{"formula": "isolated slab with 6 metal-atom layers built from bulk ferroelectric Pca21 HfO2 in the (001) orientation", "case": "polar c axis, 1×2 cell, 2 OH⁻ on the P+ face and 2 H⁺ on the P− face, 1 Ca_Hf + 1 V_O per 52 Å² cell, Ca in the outermost cation layer of the P− face", "xc": "LDA on r2SCAN+rVV10 geometries", "remark": "the same calculation in r2SCAN+rVV10 missed its lab check", "segregation energy from the film's middle (negative if favorable) [eV per Ca]": -0.981}